tetragonal WO3(001) with a cubic GaP(110) overlayer, coincidence cell 2 was studied in r2SCAN+rVV10, where its work of interfacial separation equals 0.579 J/m2, its minimum atom–atom distance between film and substrate equals 1.61 angstrom and its dipole potential step across the interface equals -1.47 eV. tetragonal AgAlTe2(101) with an orthorhombic CrB4(001) overlayer was studied in r2SCAN+rVV10 (remark: this method failed a lab check: work of separation), where its work of interfacial separation equals 1.32 J/m2. Within r2SCAN+rVV10, tetragonal BAsO4(100) with a hexagonal TaSi2(10-10) overlayer (remark: this method failed a lab check: work of separation) is found to have a work of interfacial separation of 2.36 J/m2. Within r2SCAN+rVV10, monoclinic Sr2B2O5(001) with an orthorhombic Ru4Si3(001) overlayer (remark: this method failed a lab check: work of separation) is found to have a work of interfacial separation of 1.43 J/m2. P21/m ZrTe3(001) on Fm-3m Co2MnAl(110) was studied in r2SCAN+rVV10, where its work of interfacial separation equals 1.68 J/m2, its minimum atom–atom distance between film and substrate equals 2.46 angstrom and its work function difference (ZrTe3 minus Co2MnAl) equals -0.00608 eV. Within r2SCAN+rVV10, Ir(001) on GeO2(0001) (quartz structure) (remark: this method failed a lab check: a work of adhesion's change between two substrates) is found to have a work of separation (WoS) of 0.450 J/m2, a metal–substrate work of adhesion Wa (not exceeding 2σ_metal) of 0.446 J/m2 and a contact angle (CA) of 151 degrees. rhombohedral LiRhO2(0001) with a cubic LiCl(100) overlayer was studied in r2SCAN+rVV10, where its work of interfacial separation equals 0.606 J/m2, its minimum atom–atom distance between film and substrate equals 1.94 angstrom and its dipole potential step across the interface equals 1.82 eV. orthorhombic KO(111) with a cubic Au(100) overlayer, coincidence cell 3 was studied in r2SCAN+rVV10 (remark: this method failed a lab check: work of separation), where its work of interfacial separation equals 0.577 J/m2. orthorhombic TiSi(001) with a cubic NiSi2(111) overlayer was studied in r2SCAN+rVV10, where its work of interfacial separation equals 2.86 J/m2, its minimum atom–atom distance between film and substrate equals 2.36 angstrom and its work function difference (NiSi2 minus TiSi) equals 0.528 eV. P42/mnm MoO2(001) on R3m InSe(0001) was studied in r2SCAN+rVV10 (remark: this method failed a lab check: work of separation), where its work of interfacial separation equals 0.688 J/m2. R-3m CaCN2(01-12) on F-43m ZnS(100), fit 2 was studied in r2SCAN+rVV10, where its work of interfacial separation equals 0.763 J/m2, its minimum atom–atom distance between film and substrate equals 2.07 angstrom and its dipole potential step across the interface equals -1.22 eV. R-3m Al4C3(0001) on Fm-3m AgBr(100) was studied in r2SCAN+rVV10, where its work of interfacial separation equals 0.650 J/m2, its minimum atom–atom distance between film and substrate equals 2.44 angstrom and its dipole potential step across the interface equals -1.06 eV.